Computed values

According to hybrid DFT (HSE06), Ti4AsSiN2 in P-6m2 (remark: without LO-TO splitting) has a highest-frequency Γ mode without LO–TO splitting of 580 cm-1. At the PET-OMat-S (machine-learned potential) level, RbIO3 in Pmn21 (on the lattice of CsIO3) (remark: without LO-TO splitting) shows a highest-frequency Γ mode without LO–TO splitting of 760 cm-1. According to DFT-PBEsol, La3FeSb in P4mm (remark: without LO-TO splitting) has a highest-frequency Γ mode without LO–TO splitting of 132 cm-1. According to DFT-PBEsol, ScMn2Si2 in I4/mmm (remark: without LO-TO splitting) has a highest-frequency Γ mode without LO–TO splitting of 478 cm-1. At the PET-OMAD-S (machine-learned potential) level, MgCd2S2Te in P3m1 (remark: without LO-TO splitting) shows a highest-frequency Γ mode without LO–TO splitting of 297 cm-1. According to PET-OMAD-S (machine-learned potential), Ta2Ti in I4/mmm (remark: without LO-TO splitting) has a highest-frequency Γ mode without LO–TO splitting of 212 cm-1. According to DFT (r2SCAN), In4P3Bi in Amm2 (remark: without LO-TO splitting) has a highest-frequency Γ mode without LO–TO splitting of 302 cm-1. According to rigid-ion Morse (force field), SnGeSiO6 in P312 ((0001) biaxial strain, ε = -4.5%) (remark: without LO-TO splitting) has a highest-frequency Γ mode without LO–TO splitting of 962 cm-1. According to DFT (r2SCAN), Hg2Zn3Se4Te in R3m (+1% biaxial strain in the (0001) plane, other dimensions held) (remark: without LO-TO splitting) has a highest-frequency Γ mode without LO–TO splitting of 224 cm-1. According to DFT (r2SCAN), ordered Pd3AuZn1.5Cd0.5 in I4mm (remark: without LO-TO splitting) has a highest-frequency Γ mode without LO–TO splitting of 215 cm-1. At the PET-OMat-S (machine-learned potential) level, W (wolfram) in Pm-3n (+1.5% biaxial strain parallel to (001), zero out-of-plane strain) (remark: without LO-TO splitting) shows a highest-frequency Γ mode without LO–TO splitting of 224 cm-1. According to DFT (LDA), B2NP in P-4m2 (at 4 GPa) (remark: without LO-TO splitting) has a highest-frequency Γ mode without LO–TO splitting of 944 cm-1. According to DFT (r2SCAN), MgCN2 in R-3m (-2% uniaxial strain along [11-20]) (remark: without LO-TO splitting) has a highest-frequency Γ mode without LO–TO splitting of 2184 cm-1. At the DFT-PBEsol level, tetragonal barium lead oxide (+2% biaxial strain parallel to (100), zero out-of-plane strain) (remark: without LO-TO splitting) shows a highest-frequency Γ mode without LO–TO splitting of 549 cm-1. At the DFT (r2SCAN) level, CsBaCl3 in P4/mbm (same cell size and shape as CsSrCl3) (remark: without LO-TO splitting) shows a highest-frequency Γ mode without LO–TO splitting of 278 cm-1. At the hybrid DFT (HSE06) level, B2 AuMg in Pm-3m (+2.25% biaxial strain in the (001) plane) (remark: doubtful: the k-mesh, or the interpolation on it, may be too coarse; without LO-TO splitting) shows a highest-frequency Γ mode without LO–TO splitting of 186 cm-1.